According to B2GP-PLYP-D3(BJ)//ωB97X-D3(BJ), the electron-induced heterolysis Ge(NCO)4 → Ge(NCO)3⁺ + NCO⁻ in the gas phase (remark: not checked against measurements) has a thermochemical threshold E_th(0 K) of 8.72 eV.
At the ωB97M-V//ωB97X-D3(BJ) level, the dissociation of an isolated YOCl molecule into YCl and O⁻ upon capture of a free electron (remark: not checked against measurements) shows a thermochemical threshold E_th(0 K) of 5.02 eV.
At the B2GP-PLYP-D3(BJ)//ωB97X-D3(BJ) level, the gas-phase dissociative ionization e⁻ + SbCl2(OEt) → SbCl2 + OEt⁺ (rearranged) + 2 e⁻ (remark: not checked against measurements) shows a thermochemical threshold E_th(0 K) of 9.46 eV.
According to PBE0-D3(BJ)//ωB97X-D3(BJ), the gas-phase dissociative ionization e⁻ + POBr → PO + Br⁺ + 2 e⁻ (remark: not checked against measurements) has a thermochemical threshold E_th(0 K) of 14.91 eV.
At the ωB97M-V//ωB97X-D3(BJ) level, the gas-phase dissociative ionization e⁻ + SiF2(NHMe) → SiF(NHMe)⁺ + F + 2 e⁻ (remark: not checked against measurements) shows a thermochemical threshold E_th(0 K) of 13.43 eV.
According to ωB97M-V//ωB97X-D3(BJ), the gas-phase dissociative ionization e⁻ + C2F3Cl → CFCl⁺ + CF2 + 2 e⁻ (parent molecule: chlorotrifluoroethylene) has a thermochemical threshold E_th(0 K) of 13.55 eV.
At the PBE0-D3(BJ)//ωB97X-D3(BJ) level, the gas-phase ion-pair formation e⁻ + SF2 → SF⁺ + F⁻ + e⁻ (remark: not checked against measurements) shows a thermochemical threshold E_th(0 K) of 10.61 eV.
According to ωB97M-V//ωB97X-D3(BJ), the dissociation of an isolated AlH(NCO) molecule into Al(NCO) and H⁻ upon capture of a free electron (remark: not checked against measurements) has a thermochemical threshold E_th(0 K) of 0.65 eV.
At the r2SCAN-D4//ωB97X-D3(BJ) level, the gas-phase dissociative ionization e⁻ + MoOCl(NEt2) → MoO(NEt2)⁺ (rearranged) + Cl + 2 e⁻ (remark: not checked against measurements; a ground state's spin is unsure) shows a thermochemical threshold E_th(0 K) of 11.23 eV.
At the B2GP-PLYP-D3(BJ)//ωB97X-D3(BJ) level, the gas-phase dissociative electron attachment e⁻ + Pd(hfac)2 → Pd(hfac)⁻ + hfac (hfac: hexafluoroacetylacetonato) (remark: not checked against measurements) shows a thermochemical threshold E_th(0 K) of 1.74 eV.
According to PBE0-D3(BJ)//ωB97X-D3(BJ), the dissociation of an isolated RuI2(CO)2 molecule into RuI(CO)2 and I⁻ upon capture of a free electron (remark: not checked against measurements) has a thermochemical threshold E_th(0 K) of -0.84 eV.
At the B2GP-PLYP-D3(BJ)//ωB97X-D3(BJ) level, the electron-induced loss of a singly charged chlorine cation from gas-phase FeCl2(CO) leaving neutral FeCl(CO) and 2 free electrons (remark: not checked against measurements; spin-contaminated) shows a thermochemical threshold E_th(0 K) of 16.69 eV.